Computed values

[DFT (r2SCAN)] rhombohedral Cd3Zn2S4Se (No. 160), uniaxial strain ε = -1% along [11-20]: calculated energy band gap = 1.19 eV
[DFT (r2SCAN)] cubic SrCaAuSb (No. 216): calculated energy band gap = 0.71 eV
[HISS+SOC] trigonal MgCu2Se2 (No. 164): calculated energy band gap = 2.04 eV
[WC] zinc-blende CdSe, -3% (111) biaxial strain: calculated energy band gap = 0.52 eV [measured: unstrained CdSe (zincblende, F-43m): band gap 1.7 eV (300 K)]
[DFT (PBEsol)] monoclinic Mg4InGaAs2N8 (No. 6), at the lattice parameters of Mg4InGaSb2N8: calculated energy band gap = 1.30 eV
[r²SCANh] Ge3SiO8 (Cmmm): calculated energy band gap = 4.10 eV
[DFT (PBEsol)] Na2CrSnI6 (R3): calculated energy band gap = 0.00 eV
[hybrid DFT (HSE06)] tetragonal ordered ZnS0.25Te0.75 (No. 121): calculated energy band gap = 2.18 eV
[hybrid DFT (HSE06)] rhombohedral K2BaSrI6 (No. 146), -0.5% (0001) biaxial strain: calculated energy band gap = 5.12 eV
[HSE03] tetragonal ordered Cs0.5Rb1.5S (No. 115): calculated energy band gap = 2.58 eV
[DFT (PBEsol)] orthorhombic BaSnO2 (No. 59): calculated energy band gap = 1.35 eV
[HSE12+SOC] orthorhombic Zr4Nb4Al3Ga (No. 38): calculated energy band gap = 0.00 eV
[HSE12s] Rb2AgRhH6 (P-3m1), -1.5% biaxial strain in the (0001) plane: calculated energy band gap = 3.46 eV
[PBEsol+DMFT] Zr5TiN6 (P-6m2): calculated energy band gap = 0.00 eV
[r²SCAN+rVV10] rhombohedral ordered Sc0.5Ga0.5N (No. 166), +2.4% [11-20] uniaxial strain, lateral dimensions fixed: calculated energy band gap = 1.79 eV
[hybrid DFT (HSE06)] tetragonal BaCuAlSi2 (No. 119): calculated energy band gap = 0.00 eV